Computed values

| Formula | Space group | Case | Theory | Remark | Static dielectric constant |
|---|---|---|---|---|---|
| SnThTl2S4 | P2/m, no. 10 | - | DFT-PBEsol | doubtful | 41.8 |
| K2MgZnAu2Se4 | C222 | - | DFT-PBEsol | - | 14.0 |
| PdBaO3 | P63mc, no. 186 | +2.4% uniaxial strain along [11-20], other dimensions held | DFT-r2SCAN | - | 15.4 |
| K2Rb2SeS | Pmn21, no. 31 | -0.5% biaxial strain in the (010) plane | DFT-r2SCAN | - | 7.9 |
| PdTlKCl3Br | Pm, no. 6 | - | DFT-PBEsol | - | 8.7 |
| Cd2Si2P3As | C2 | - | DFT-PBEsol | doubtful | 14.0 |
| β-Ga2Se3 | Cc | +0.8% biaxial strain in the (001) plane | DFT-r2SCAN | - | 10.5 |
| NaHBrI | Pm, no. 6 | - | DFT-r2SCAN | - | 7.1 |